Simulation summary

compound & symmetry & theory & result \\
\hline
rhombohedral Zn2AuAlS4 & R-3m & r2SCAN meta-GGA & density 5.07 g/cm³; ΔE vs. competing phases 31 meV/atom; atomization energy per atom 3.61 eV/atom \\
NbW2Se2S3Cl & Pm & HSE06+D3 & volume per atom 18.0 Å³ per atom \\